First-principles data

BiCuO3 [R3c] by DFT-r2SCAN -> calculated minimum vertical gap between the valence and conduction bands 0.56 eV
GdAcUO6 [P21/m] by DFT-HSE06 -> calculated minimum vertical gap between the valence and conduction bands 3.33 eV
Cs<sub>2</sub>(NH<sub>2</sub>)I [Pnna, orthorhombic] by DFT-HSE06 -> calculated minimum vertical gap between the valence and conduction bands 3.43 eV, calculated band gap including spin-orbit coupling 3.41 eV, crystal density 3.38 g/cm3, energy relative to the most stable decomposition products 7 meV atom⁻¹
Sr<sub>2</sub>SnSe<sub>5</sub> [P2<sub>1</sub>2<sub>1</sub>2, orthorhombic] by DFT-HSE06 -> calculated minimum vertical gap between the valence and conduction bands 1.80 eV, calculated band gap including spin-orbit coupling 1.71 eV
Sn<sub>2</sub>GeO<sub>6</sub> [P4<sub>2</sub>/mnm, tetragonal] by DFT-HSE06 -> calculated minimum vertical gap between the valence and conduction bands 2.94 eV, calculated band gap including spin-orbit coupling 2.94 eV
Ag<sub>2</sub>GaBO<sub>4</sub> [Pc, monoclinic] by DFT-HSE06 -> calculated minimum vertical gap between the valence and conduction bands 2.34 eV, calculated band gap including spin-orbit coupling 2.14 eV
gallium antimonate [I4<sub>1</sub>md, tetragonal] by DFT-HSE06 -> calculated minimum vertical gap between the valence and conduction bands 2.84 eV, calculated band gap including spin-orbit coupling 2.84 eV
Cs<sub>2</sub>ZnTe<sub>2</sub> [P-4m2, tetragonal] by DFT-HSE06 -> calculated minimum vertical gap between the valence and conduction bands 1.29 eV
Th<sub>2</sub>Ta<sub>2</sub>O<sub>9</sub> [C222<sub>1</sub>, orthorhombic] by DFT-HSE06 -> calculated minimum vertical gap between the valence and conduction bands 4.95 eV
KCa<sub>2</sub>Mo<sub>2</sub>O<sub>8</sub>(OH)·H<sub>2</sub>O [Cm, monoclinic] by DFT-HSE06 -> calculated minimum vertical gap between the valence and conduction bands 6.03 eV, calculated band gap including spin-orbit coupling 5.99 eV, crystal density 3.03 g/cm3, energy relative to the most stable decomposition products -4 meV atom⁻¹
carbonyl sulfide [R3m, rhombohedral] by DFT-HSE06 -> calculated minimum vertical gap between the valence and conduction bands 6.08 eV
Ca4Bi2O [I4/mmm] by DFT-HSE06 -> calculated minimum vertical gap between the valence and conduction bands 1.76 eV
NaHTeOF<sub>6</sub> [P1, triclinic] by DFT-HSE06 -> calculated minimum vertical gap between the valence and conduction bands 5.30 eV, calculated band gap including spin-orbit coupling 5.30 eV
SrPb<sub>2</sub>NdGaTi<sub>3</sub>O<sub>12</sub> [P1, triclinic] by DFT-HSE06 (remark: 4f levels left out) -> calculated minimum vertical gap between the valence and conduction bands 3.46 eV, calculated band gap including spin-orbit coupling 3.30 eV
Lu<sub>6</sub>Ge<sub>4</sub>O<sub>17</sub> [P2/c, monoclinic] by DFT-HSE06 -> calculated minimum vertical gap between the valence and conduction bands 5.38 eV, calculated band gap including spin-orbit coupling 5.36 eV, crystal density 7.24 g/cm3, energy relative to the most stable decomposition products -8 meV atom⁻¹
ZnBe3Se4 [I-42m] by DFT-HSE06 -> calculated minimum vertical gap between the valence and conduction bands 3.52 eV
(HBr)(HI) [Pmn21] by DFT-HSE06 -> calculated minimum vertical gap between the valence and conduction bands 4.83 eV, calculated band gap including spin-orbit coupling 4.65 eV
PdAl<sub>2</sub>F<sub>8</sub> [C2/m, monoclinic] by DFT-HSE06 -> calculated minimum vertical gap between the valence and conduction bands 3.93 eV
CuTcO4 [I-4] by DFT-HSE06 -> calculated minimum vertical gap between the valence and conduction bands 2.00 eV
ZnSnF4 [C2/c] by DFT-HSE06 -> calculated minimum vertical gap between the valence and conduction bands 4.11 eV
zinc-blende cadmium sulfide by DFT-HSE06 -> calculated minimum vertical gap between the valence and conduction bands 2.14 eV, calculated band gap including spin-orbit coupling 2.12 eV [expt.: band gap 2.5 eV (cubic, 298 K), band gap 2.5 eV (cubic, direct)]
Cs<sub>2</sub>Au<sub>2</sub>SnS<sub>4</sub> [Fddd, orthorhombic] by DFT-HSE06 -> calculated minimum vertical gap between the valence and conduction bands 3.10 eV, calculated band gap including spin-orbit coupling 2.87 eV
Nd<sub>2</sub>GeO<sub>4</sub> [C2/m, monoclinic] by DFT-HSE06 (remark: 4f levels left out) -> calculated minimum vertical gap between the valence and conduction bands 2.02 eV, calculated band gap including spin-orbit coupling 2.02 eV
SnSi<sub>2</sub>O<sub>6</sub> [C2/c, monoclinic] by DFT-HSE06 -> calculated minimum vertical gap between the valence and conduction bands 5.07 eV, calculated band gap including spin-orbit coupling 4.98 eV, crystal density 3.97 g/cm3, energy relative to the most stable decomposition products 88 meV atom⁻¹